We ran DFT-r2SCAN on BaNiIr2 (R3m) and found that its computed E_gap is 0.00 eV.
We ran DFT-HSE06 on LiSiON (Pca2_1) and found that its computed E_gap is 7.14 eV.